With r2SCAN meta-GGA, we obtain for near-interface V_Ge in a SiO2/Si0.75Ge0.25(110) stack (Si0.75Ge0.25 strained to the Si lattice) (2.8 Å into the Si0.75Ge0.25 from interface 1, at a site bonded to 4 Si) (remark: one site in one model; one charge is only metastable; the defect moves or rebonds away from this site; a nearby site is lower; a lower state of another sort isn't counted; the same calculation in HSE06 missed its lab check) a transition level above valence band of Si0.75Ge0.25 (+2/+1) of -0.07 eV.